| compound | space group | system | observed | theory | calculated band gap [eV] |
|---|---|---|---|---|---|
| Sc$_{2}$Al$_{3}$ | P4/m | - | - | r2SCAN | 0.00 |
| ZnN6 | C2 | -0.8% biaxial strain in the (001) plane | - | DSH | 6.81 |
| In$_{7}$Pb$_{2}$ | P-31m | - | - | HSE12s | 0.00 |
| PtCl3I | No. 12 | ε_biax = -2.4% in the (001) plane | - | r2SCAN+D3(BJ) | 0.66 |
| Mg$_{3}$STe$_{2}$ | Imm2 | - | - | r2SCAN+rVV10 | 2.58 |
| K$_{2}$SeS | P6$_{3}$mc | +4.5% biaxial strain in the (0001) plane, other dimensions held | - | PBEsol | 1.21 |
| η-Ti$_{3}$N$_{2}$ | - | at 10 GPa | - | HSE12 | 0.00 |
| Li2GeSSe2 | Cmc21 | - | - | SCAN | 2.14 |
| Hf2SnNbO8 | Cmm2 | - | - | r2SCAN | 0.00 |
| NiTa$_{7}$ | P4/mmm | - | - | HISS | 0.00 |
| CaRuZn | Imma | - | - | PBEsol | 0.00 |
| K$_{2}$AgSb | Cmcm | -2.25% uniaxial strain along [100], other dimensions held | - | PBEsol | 1.07 |
| ZnHOF | R3m | started as R3m | ZnHOF (Pna21): optical gap 3.6 eV (298 K, direct transition assumed, UV-Vis Tauc plot) | PBEsol | 2.95 |
| Cs2SnSe3 | Cmcm | - | - | DD-r2SCANH | 2.19 |
| Cr3Si-type Ti$_{3}$Pt | - | - | band gap 0 eV (A15, a metal, no gap) | PBEsol+DMFT | 0.00 |
| Ga$_{5}$P$_{4}$Sb | R3m | - | - | HSE06 | 0.64 |
| SnGe$_{3}$Si$_{6}$ | R3m | -1.2% biaxial strain in the (0001) plane | - | r2SCAN0 | 1.23 |
| SrSeS | Cmcm | - | - | HSEsol | 1.54 |
| Sr$_{2}$ZrFeO$_{6}$ | Fm-3m | - | - | vdW-DF | 0.00 |
| NaAgF$_{2}$ | P2$_{1}$/m | +2% uniaxial strain along [100] | - | HSE06 | 2.74 |
| NaCd2InSe3S | Cm | - | - | r2SCANh | 2.07 |
| Cu$_{2}$Te$_{2}$Se | R-3m | - | - | HSE06 | 0.00 |
| Zn$_{5}$SSe$_{3}$Te | R3m | - | - | vdW-DF3-opt1 | 0.21 |
| PdNi$_{2}$InSb | P3m1 | - | - | HSE12 | 0.00 |